DFT results

| Formula | Space group | Functional | Bulk elastic modulus [GPa] |
|---|---|---|---|
| TiMoNiAl | F-43m | PET-OMat-S (machine-learned potential) | 155 |
| RbClF2 | C2/m | PBEsol | 12 |
| KNa2TlCl4 | P2/m | PBEsol | 23 |
| Mg2CdZn2Se5 | I-4m2 | PBEsol | 55 |
| Ga3PAsSb | Imm2 | PET-OMAD-S (machine-learned potential) | 63 |
| PbSnSSe | R3m | PBEsol | 57 |
| BaLaPt2Zn2 | P-3m1 | MACE-MPA-0 (machine-learned potential) | 60 |
| Ba2CaAl | P4mm | MACE-MPA-0 (machine-learned potential) | 15 |